Simulation summary

Q: What does r²SCAN give for a substitutional Sn impurity at the In site in InAl5PAs5 (P3m1) (1 in 4) (remark: doubtful: the moment doesn't fit the electron count, so bands are partly filled on this k-mesh)?
A: The calculated largest energy gap near the Fermi level is 0.802 eV and the calculated energy gap between occupied and unoccupied states is 0.000 eV.

Task: estimate the HSE12 result for the (001) surface plane of niobium platinum silicide (NbPtSi) (Pnma) (3.7 Å film) (remark: doubtful: it includes the strain energy of another functional's geometry).
Answer: specific surface energy 2.3 J m-2

Q: What does GGA-PBEsol give for a substitutional Ca impurity at the Y site (site 1 of 2) in yttrium carbide (Y3C) (Immm) (1 in 27)?
A: The density of electronic states g(E) within roughly 0.4 eV on either side of the Fermi level is 1.135 states/eV per atom.

Task: estimate the HSE result for the (110) surface plane of Rh3CoGa4 intermetallic (P4/mmm) (4.2 Å film) (remark: doubtful: it includes the strain energy of another functional's geometry).
Answer: specific surface energy 1.5 J m-2

Q: What does HSE give for the Ga5N2PAs2(11-20) surface (R3m) (5.5 Å film) (remark: doubtful: the cell's symmetry or starting geometry may have kept it from a lower structure)?
A: The conduction band minimum below the vacuum level is 4.3 eV.

Q: What does optB88-vdW give for a substitutional Ir impurity at the Co site in ZrCoNiSn intermetallic (F-43m) (1 in 8) (remark: doubtful: it includes the strain energy of another functional's geometry)?
A: The ΔE_sub is -0.4 eV.

Q: What does vdW-DF-C09 give for the (110) surface of BaCaZnAs2 (Cmc21) (12.5 Å film)?
A: The conduction band minimum below the vacuum level is 1.4 eV.

Q: What does HSE give for a neutral Li self-interstitial in lithium lead fluoride (Li2PbF6) (R3) (36-atom cell)?
A: The maximum displacement of a host atom from its unrelaxed position is 0.469 angstrom.

Q: What does HSE give for Nb2Fe3Al intermetallic (P6_3/mmc)?
A: The density of electronic states g(E) within roughly 0.4 eV on either side of the Fermi level is 0.664 states/eV per atom, the degree of spin polarisation around EF is 25.84 % and the maximum atom-resolved spin moment is 2.975 μB.

Task: estimate the r²SCAN result for Hf7NbRh2Zn2 intermetallic (Cm) (close pair) (remark: doubtful).
Answer: defect pairing energy (negative when pairing is favourable) -0.115 eV

Task: estimate the HSE result for a neutral C vacancy (site 5 of 6) in WMoSi4C6 (P3m1) (48-atom cell).
Answer: density of electronic states g(E) within roughly 0.4 eV on either side of the Fermi level 0.216 states/eV per atom

Task: estimate the r²SCAN result for Cr substituting for Cu (site 1 of 2) in CuPtF6 (P-1) (1 in 6).
Answer: cell length a 4.979 angstrom, b-axis lattice constant 4.944 angstrom, cell length c 9.629 angstrom, doped-site bond distance d_avg, averaged over the 6 nearest neighbours 1.916 angstrom and atomic volume change ΔΩ/Ω0 1.173 %

Q: What does r²SCAN-L give for a substitutional Ru impurity at the Pb site in rock-salt PbS (1 in 16) (remark: doubtful: it includes the strain energy of another functional's geometry)?
A: The ΔE_sub is 2.9 eV.

Q: What does AM05 give for zirconium fluoride (ZrF4) (Ccce) (remark: doubtful)?
A: The hole effective mass (harmonic mean over directions) is 4.707 mₑ.

Task: estimate the HSE03+SOC result for the (10-10) surface plane of LaScPd2Ga2 intermetallic (P-3m1) (3.8 Å film) (remark: doubtful).
Answer: density of electronic states g(E) within roughly 0.2 eV on either side of the Fermi level 0.998 states/eV per atom

Q: What does GGA-PBEsol give for a (100)-oriented film of yttrium aluminum oxide (YAl3O6) (about 10 Å thick (on the ordered crystal's own axes))?
A: The cell length a is 5.242 angstrom, the b-axis lattice constant is 8.493 angstrom, the ⟨dNN⟩ is 1.783 angstrom and the distance between the outermost atomic planes is 8.495 angstrom.

Task: estimate the BEEF-vdW result for Cl substituting for S (4-fold site) in Zr5S8 (R-3m) (1 in 32) (remark: doubtful: the cells may differ in a second way, such as a distortion that only some of them made, so their differences needn't come from the stated change).
Answer: density of electronic states g(E) within roughly 0.4 eV on either side of the Fermi level 0.384 states/eV per atom

Task: estimate the r²SCAN+rVV10 result for the ordered AgTe0.5S0.5(100) surface (Cmc2_1) (4.4 Å film).
Answer: E_vac − E_VBM 5.2 eV

Q: What does GGA-PBEsol give for the (10-10) surface plane of Ti3TaNb2Ru6 intermetallic (P-3m1) (3.8 Å film)?
A: The calculated band gap is 0.0 eV.

Q: What does HSE give for the (10-10) surface of CsInBr3 (R-3) (4.7 Å film)?
A: The E_vac − E_VBM is 5.8 eV.

Q: What does GGA-PBEsol give for the (110) surface plane of TmHg intermetallic (Pm-3m) (10.4 Å film)?
A: The ⟨dNN⟩ is 3.130 angstrom, the slab thickness between the outermost nuclei is 7.791 angstrom and the shortest nearest-neighbor distance is 3.119 angstrom.

Q: What does r²SCAN give for a neutral Fr vacancy in FrInO2 (I-42d) (32-atom cell)?
A: The average nearest-neighbor outward relaxation at the defect site is 0.012 angstrom and the maximum displacement of a host atom from its unrelaxed position is 0.411 angstrom.

Task: estimate the r²SCAN+D3(BJ) result for 1T-NbS2.
Answer: mean atomic volume 19 Å³/atom

Q: What does evGW0@r²SCAN give for a neutral Se vacancy (next to 3 Ba, 2 Pb and 1 Sr) in Ba2SrPbSe4 (P2/m) (32-atom cell) (remark: doubtful)?
A: The calculated largest energy gap near the Fermi level is 2.092 eV.

Task: estimate the HSE result for the (100) surface plane of thallium iron selenide (TlFeSe2) (C2/m) (10.3 Å film) (remark: not the ground state; doubtful).
Answer: density of electronic states g(E) within roughly 0.2 eV on either side of the Fermi level 0.266 states/eV per atom

Task: estimate the r²SCAN result for Fe3Ni3Pt intermetallic (I4mm).
Answer: density of electronic states g(E) within roughly 0.4 eV on either side of the Fermi level 0.789 states/eV per atom, degree of spin polarisation around EF -64.47 % and maximum atom-resolved spin moment 3.154 μB

Task: estimate the GGA-PBEsol result for Zr4Au4Al3Ga intermetallic (P-43m).
Answer: calculated band gap 0.5 eV

Q: What does r²SCAN give for a neutral Mo-on-Ta antisite defect (site 1 of 2) in Ta3Mo5 intermetallic (Cmmm) (32-atom cell)?
A: The density of electronic states g(E) within roughly 0.4 eV on either side of the Fermi level is 0.524 states/eV per atom.

Task: estimate the r²SCAN+D3(BJ)-ATM result for a neutral Se vacancy (site 4 of 9) in Ta2Se9 (P-1) (44-atom cell) (remark: doubtful: the cell, or its vacuum, may be too small for this result).
Answer: calculated largest energy gap near the Fermi level 0.585 eV and calculated energy gap between occupied and unoccupied states 0.585 eV

Task: estimate the GGA-PBEsol result for the CsICl6(11-20) surface (R-3m) (10.0 Å film).
Answer: specific surface energy 0.0 J m-2

Q: What does MS0 give for the (0001) surface plane of ScTi3In3 intermetallic (P6_3/m) (11.7 Å film)?
A: The density of electronic states g(E) within roughly 0.2 eV on either side of the Fermi level is 0.956 states/eV per atom.

Task: estimate the WC result for a neutral Ta-on-Nb antisite defect (site 3 of 4) in Ta4Nb4AsP7 (Cm) (32-atom cell).
Answer: density of electronic states g(E) within roughly 0.4 eV on either side of the Fermi level 0.219 states/eV per atom